First-principles data

RPBE against the same structure predicts that lithium phosphide (Li$_3$P) in No. 225 (compare: structure) has a DFT-RPBE total energy minus that of the lower structure reported for this attempt of 40 meV per atom.